Calculated properties

With HSE, we obtain for U2O2Te in I4/mmm, #139 (remark: doubtful) a theoretical band gap of 0.0 eV.
With GGA-PBEsol, we obtain for Ni5Cu5Co2 in C2/m, #12 a theoretical band gap of 0.0 eV.
With r²SCAN, we obtain for Sn6SSe4Te in P3m1, #156 a theoretical band gap of 0.2 eV.
With optPBE-vdW, we obtain for C18H19F2FeN6O3S2 in Cc a theoretical band gap of 0.5 eV.
With TM, we obtain for Cr2V2C3 in C2/m, #12 (ε_biax = +1.5% in the (001) plane, all other strains zero) a theoretical band gap of 0.0 eV.
With HSE, we obtain for TiPdGe in Pnma a theoretical band gap of 0.0 eV.
With SCAN, we obtain for Zr2SnBaO6 in Amm2, #38 a theoretical band gap of 3.6 eV.
With PBEsol+D3(BJ), we obtain for SbO2IF8 in P2_1/c, #14 (P = 6 GPa) a theoretical band gap of 2.6 eV.
With r²SCAN, we obtain for 4H-germanium carbide in P6_3mc, #186 a theoretical band gap of 2.4 eV.
With LDA, we obtain for NaNCO in R3m a theoretical band gap of 4.3 eV.
Calculations on zirconium(IV) sulfide in P6_3mc, #186 with HSE06+D3 yield a theoretical band gap of 1.9 eV. In the lab, ZrS2 (phase not stated) shows a band gap of 1.7 eV (bulk).
Calculations on C4H4N8O2 in P21/c (at 6 GPa) with rev-vdW-DF2 yield a theoretical band gap of 1.9 eV.
With r2SCAN+D3(BJ), we obtain for Nb2FeS6 in Cm, #8 (uniaxial [010] strain of -0.8%) a theoretical band gap of 1.2 eV.
Calculations on Ag4SrGe3 in P4/mmm, #123 (lattice fixed to that of SrZn4Ge3) with HSE12s+SOC yield a theoretical band gap of 0.0 eV.
With LDA, we obtain for L12 LaPd3 in Pm-3m a theoretical band gap of 0.0 eV. Measurements on LaPd3 (Pm-3m) find a band gap of 0 eV (a metal, no gap).
With LDA, we obtain for Ga7InTe3Se5 in P3m1, #156 ((0001)-plane biaxial strain: -3%) a theoretical band gap of 0.0 eV.
Calculations on Al3NiRu2 in P4/mmm, #123 (uniaxial [001] strain of -0.8%) with MS-B86bl yield a theoretical band gap of 0.0 eV.
Calculations on NiZnO2 in Pmmm, #47 with GGA-PBEsol yield a theoretical band gap of 0.7 eV.
Calculations on AgBGeS4 in I-4, #82 with HSE yield a theoretical band gap of 3.1 eV.
Calculations on Cu3Lu3SeS5 in P31m, #157 (applied [1-100]–[11-20] shear of +3%) with DSH (remark: doubtful: the k-points may have missed a band edge, or a crossing of bands) yield a theoretical band gap of 2.9 eV.
Calculations on Al5N2PAs2 in R3m, #160 with rSCAN yield a theoretical band gap of 0.0 eV.
With vdW-DF-cx, we obtain for VS2 in R3m a theoretical band gap of 0.0 eV.
With SCAN, we obtain for α-manganese(II) sulfate (ε_biax = -3.6% in the (001) plane, all other strains zero) a theoretical band gap of 2.6 eV.
Calculations on Pb6S2SeTe3 in C2/m, #12 with GW (G0W0 from HSE06) yield a theoretical band gap of 1.1 eV.